C (space group Fd-3m, no. 227), substitutional As on the C site at the (111) intrinsic stacking fault, charge 0, with its carrier, as in a heavily doped crystal, relative to its site in the bulk
functional: PBEsol on rescaled r2SCAN geometries (VASP)
remark: not checked against measurements
site energy at 0.3 Å from the fault center (hexagonal stacking): -0.275 eV
site energy at 1.8 Å from the fault center (hexagonal stacking): -0.121 eV

SiC (space group P63mc), O on C's site at the triple Shockley stacking fault (5,3) on (0001), 4H polytype, Zhdanov numbers counted towards the Si face, charge 0, relative to its cubic site in the bulk
functional: HSE06 on r2SCAN geometries (VASP)
remark: not checked against measurements; a lower structure may be missing
segregation energy in a cubic-stacked layer 0.9 Å from the fault centre towards the cation face: -0.015 eV
relative energy of the site in a cubic-stacked layer 1.6 Å from the fault centre towards the anion-terminated face: -0.199 eV
relative energy of the site in a cubic-stacked layer 4.1 Å from the fault centre towards the anion-terminated face: -0.298 eV

AsB (space group F-43m, no. 216), interstitial copper at a coherent (111) twin boundary, a rotation twin, charge +1, relative to its lowest site in the bulk on the polar fault's lower-energy side
functional: PBEsol on rescaled r2SCAN geometries (VASP)
remark: not checked against measurements; uncertain by about 0.005 eV from the potential step across the fault
relative energy of the site coordinated by 4 B, 2.5 Å from the fault centre towards the cation-terminated face: 0.007 eV
relative energy of the site coordinated by 4 B, 3.1 Å from the fault centre towards the anion-terminated face: -0.008 eV

Au (space group Fm-3m, no. 225), helium interstitial at an intrinsic-type stacking fault with (111) fault plane, relative to its lowest site in the bulk
functional: PBEsol on rescaled r2SCAN geometries (VASP)
remark: not checked against measurements
E_seg (0.3 Å from the fault midplane, coordinated by 4 Au): -0.066 eV

Cu (space group Fm-3m, no. 225), foreign Co atom on the (111) crystal face, unreconstructed, with the A step (close-packed, with a square microfacet), on the vicinal (557) surface with terraces 12.4 Å wide, one Co per 7.6 Å of step, relative to Co in place of a top-layer Cu atom in the terrace's middle
functional: RPBE on rescaled PBEsol geometries
remark: not checked against measurements
substitutional site energy at a step-edge Cu position: 0.16 eV
E_site (solute replacing top-layer Cu at the step foot): -0.05 eV

Al3Sc (space group Pm-3m), Ru on Sc's site at the antiphase boundary on (111), with a shift of 1/2[1-10], relative to its site in the bulk
functional: RPBE on rescaled r2SCAN geometries (VASP)
remark: not checked against measurements; the reference site may not be converged; a lower structure may be missing
site energy at 1.2 Å from the fault center with 11 Al and 1 Sc neighbors: -0.808 eV
E_seg (3.5 Å from the fault midplane, coordinated by 12 Al): -0.124 eV